Calculated properties

| compound | symmetry | case | theory | result |
|---|---|---|---|---|
| Ti₅CuSb₂ | I4/mcm, No. 140 | (100) surface plane, Ti termination above Sb | r2SCAN | WF 4.19 eV |
| suredaite (PbSnS₃) | - | (101) surface plane, Pb termination above a half layer of S, S, PbS and Sn | r2SCAN+rVV10 | energy of the lowest unoccupied surface state below the CBM 0.29 eV; tensile surface stress τ averaged over in-plane directions 0.3 N/m |
| SnTaO₃ | C2, No. 5 | S substitutional on O, multiplicity 4, Wyckoff letter c, fractional position 0.15, 0.63, 0.34 | r2SCAN with HSE06 band edges | (+/2+) double donor level above the valence band 0.06 eV; (+/2+) double donor level below the conduction band 0.00 eV; (0/+) donor level above the valence band 0.06 eV; (0/+) donor level below the conduction band 0.00 eV |
| Cr3Si-type trimolybdenum silicide | - | (100) surface plane, Mo₂Si termination above Mo | r2SCAN | WF 4.59 eV |
| Hf3NbC2N2 | R-3m | (0001) surface, ending in half a plane of Hf over N | r2SCAN | WF 4.24 eV |
| Ta3N5 | Cmcm | La on Ta's site, site 8f at 0 0.13 0.56 | r2SCAN with HSE06 band edges | (0/4+) transition level above the valence band 0.69 eV; (0/4+) transition level below the conduction band 1.55 eV; (2−/0) transition level above the valence band 1.33 eV; (2−/0) transition level below the conduction band 0.90 eV |
| CoSF | P2/m, No. 10 | (001) surface plane, F termination above Co, from the bulk band edges | HSE06 | electron affinity χ 4.72 eV |
| Ca₄Bi₂O | I4/mmm, No. 139 | Bi-on-O antisite defect | r2SCAN+rVV10 with HSE06 band edges | number of unpaired electrons per defect of charge +3 0.00; number of unpaired electrons per defect of charge +1 0.00; number of unpaired electrons per defect of charge 0 1; number of unpaired electrons per defect of charge -1 0.00 |